the reaction Mo(N(CH3)2)4* → Mo(N(CH3)2)3* + N(CH3)2* on Mo(110) precovered with 14.3 Al per nm², 1.75 nm² cell by optB88-vdW//rev-vdW-DF2 (remark: the same calculation in rev-vdW-DF2 missed its lab check on clean surfaces' barriers; the path may rise further; only an estimate, as no saddle converged) -> energy barrier for the surface reaction from the adsorbed initial state 0.57 eV, transition-state energy relative to the gas-phase reactant -0.58 eV
Al(CH₃)Cl₂* on Al-terminated Ni₂Al₃(101̄1) by RPBE//rev-vdW-DF2 (remark: the same calculation in rev-vdW-DF2 missed its lab check) -> Ead (negative = bound) -1.61 eV, ΔE_form (ref. Al(s), CH₄(g), HCl(g), H₂(g)) -3.03 eV
protolytic elimination of HCl from SiCl₄ + (CH₃)₂NNH₂ to form SiCl₃NHN(CH₃)₂ in the gas phase by ωB97X-D3(BJ) -> r(Si–Cl) of the reacting bond in the first reactant 2.02 Å, MBO(Si–Cl) for the reacting bond in the first reactant 1.25, Si partial charge in the first reactant (Hirshfeld scheme) 0.34 e, length of the hydrogen–nitrogen bond that reacts in the second reactant 1.01 Å, Mayer bond order (MBO) of the reactive H–N bond in the second reactant 0.99
β-gallium oxide, complex formed by N on the O site and Cl on the O site, charge +1, spin 1/2, on the O site with 3 Ga at a mean 1.91 Å and the O site with 3 Ga at a mean 1.87 Å, about C1 symmetry, nucleus: Ga with 3 O at 1.83 to 1.86 Å and 1 N at 1.90 Å, 1.9 Å from the atom with the most spin by DD-PBE0 on HSE06 geometries (remark: the isotropic part lacks core polarization) -> ⁶⁹Ga isotropic hyperfine coupling -119 MHz, anisotropic part (A∥ − a_iso)/2 of the ⁶⁹Ga hyperfine interaction 2.78 MHz
reaction CuI* + H* → Cu* + HI* on Al-terminated θ-CuAl2(001) precovered with 19.2 H per nm², slab cell with a surface area of 1.46 nm² by harmonic transition-state theory on rev-vdW-DF2 (remark: this method missed its lab check on clean surfaces' barriers; the layer rearranges into a higher form than its reference, and a lower one may exist; the path's real top is probably higher; only an estimate, as no saddle converged) -> log10 k_fwd (s⁻¹ per site, unit coverages) at 200 °C -6.2, log10 k_fwd (s⁻¹ per site, unit coverages) at 300 °C -2.9, log10 k_fwd (s⁻¹ per site, unit coverages) at 400 °C -0.6
amorphous GaZnO_x (Ga/Zn = 1/1), O atom (bonded to 3 Ga; 3.74 Å from the defect) at an O vacancy (charge +2; the missing O was bonded to 2 Ga and 2 Zn; nearest metals Ga at 1.8 Å, Ga at 2.0 Å, Zn at 2.1 Å, Zn at 2.6 Å and Zn at 3.4 Å) by HSE06 on r²SCAN geometries (remark: such values missed their lab check; a learned potential made the glass) -> ¹⁷O quadrupole coupling C_Q (eQV_zz/h) 4.93 MHz
Bi adatom at a close-packed W(110) step by GGA-PBEsol -> E(step foot) − E(terrace) -0.383 eV
alpha-quartz germanium dioxide, Ca in an interstitial position, lowest-energy state along the hop path by HSE (remark: not checked against measurements) -> lowest eigenvalue of the elastic dipole tensor in charge state +2, with the Fermi level at the VBM (positive for lattice expansion) -0.8 eV, intermediate principal value of the elastic dipole tensor (positive = expansive) for charge state +2, Fermi level at the VBM 3.1 eV, highest principal component of the elastic dipole tensor, P_max (charge state +2, Fermi level at the valence band maximum, positive for expansion of the host) 8.0 eV
bare AlN(10-10), surface Al atom (bonded to H and 3 N; 0.1 Å above the adsorbate-free surface's top heavy atom) beside reacted GeH4 (split into GeH3 (on N) and H (on Al)), coverage 1.08 per nm² by r²SCAN on r²SCAN+rVV10 geometries (remark: other products may be lower) -> ground-state Bader charge of Al 2.36 e, Bader charge of Al with the core hole (hole charge included) 2.54 e
α-cristobalite SiO2(101) with 4.9 single silanols per nm², reaction O-B(OMe)2* + H2O → O-B(OH)(OMe)* + MeOH (co-reactant's ligand exchange; following O-H* + B(OMe)3 → O-B(OMe)2* + MeOH; the grafted B is bonded to one O of the surface), 1.63 nm² cell by transition-state theory on rev-vdW-DF2//r²SCAN+rVV10 (remark: r2SCAN+rVV10 missed its lab check on barriers; a higher saddle may lie on the way; the products lie above the transition state) -> log10(k/s⁻¹) from the adsorbed state at 300 °C 5.9, log10(k/s⁻¹) from the adsorbed state at 400 °C 6.7
(111) face of β-PbF₂, reaction Pb(NH3)2* + 2 F* → Pb vacancy + PbF2(NH3)2(g) at a top Pb atom (originally bonded to 7 F), 1.35 nm² slab cell by r²SCAN+rVV10 (remark: not checked against measurements; a state may be metastable; the vacancy's form may be peculiar to r2SCAN+rVV10) -> energy cost of releasing the etch product from the surface into the gas phase 2.10 eV
indium gallium zinc oxide [R3m, no. 160], Au on the In site, ordered host, 1×10²⁰ defects per cm³ in charge state 0 by PBEsol (partly with r²SCAN force constants) + T-matrix and Boltzmann transport (remark: the same calculation in r2SCAN missed its lab check; the real, disordered material conducts heat much less well) -> ⟨τph-def⁻¹⟩ at 0.5 THz (mass difference only) 0.0093 ns⁻¹, ⟨τph-def⁻¹⟩ at 1 THz (mass difference only) 0.17 ns⁻¹, ⟨τph-def⁻¹⟩ at 1.5 THz (mass difference only) 1.2 ns⁻¹, ⟨τph-def⁻¹⟩ at 2 THz (mass difference only) 20 ns⁻¹, ⟨τph-def⁻¹⟩ at 3 THz (mass difference only) 20 ns⁻¹, ⟨τph-def⁻¹⟩ at 4 THz (mass difference only) 24 ns⁻¹
monoclinic hafnium oxide [P2₁/c, no. 14], Ag in an interstitial position, charge 0, spin 1/2, about C1 symmetry, nucleus: O with 4 Hf at 2.06 to 2.38 Å and 1 Ag at 2.32 Å, 2.32 Å from the atom with the most spin by PBEsol on HSE06 geometries (remark: this charge is never the stable one) -> Fermi contact hyperfine coupling a_iso of ¹⁷O -40.8 MHz, ¹⁷O dipolar hyperfine coupling T (A∥ = a_iso + 2T) -9.16 MHz, nuclear quadrupole coupling constant of ¹⁷O 1.07 MHz, Voronoi spin population of the atom 0.068 electrons
Zn dopant at the fcc-Cu Σ19[11̄0](331) STGB, solute concentration at the boundary of 1 atom/1.11 nm² by RPBE (remark: the same calculation in r2SCAN missed its lab check) -> min E_seg vs. substitutional solute in bulk Cu (E_seg < 0: segregation favored) -0.06 eV
grain boundary diffusion of P along the Σ3(111)[11̄0] symmetric tilt boundary of fcc Rh by RPBE (remark: the same calculation in r2SCAN missed its lab check) -> energy penalty for substitutional occupancy by P relative to its most stable state there 0.00 eV, energy of the P_Rh–v_Rh pair above the most favourable P configuration there 1.09 eV, E(P interstitial or interstitialcy) − E(most stable P state there) 0.87 eV
Rh(Me-amd)(CO)₂ + PH₃ → RhH(Me-amd)(PH₂)(CO)₂ (oxidative addition, gas phase), Me-amd: N,N'-dimethylacetamidinate by transition-state theory with Eckart tunneling on ωB97M-V//ωB97X-D3(BJ) (remark: this method missed its lab check on rates; may be far slower at low pressure) -> log10(k∞/cm³ molecule⁻¹ s⁻¹) at 100 °C -23.1, log10(k∞/cm³ molecule⁻¹ s⁻¹) at 200 °C -21.1, log10(k∞/cm³ molecule⁻¹ s⁻¹) at 300 °C -19.7, log10(k∞/cm³ molecule⁻¹ s⁻¹) at 400 °C -18.8